Simulation summary

hexagonal Sc₂TaReC₄ (scandium tantalum rhenium carbide) (P6₃/mmc, No. 194), spin-orbit: if heavy | Ziman's formula (on r2SCAN's electron-phonon coupling, with PBEsol's spin-orbit correction) | relative temperature coefficient of the electron-phonon resistivity, d(ln ρ)/dT, at 300 K 0.453 % per K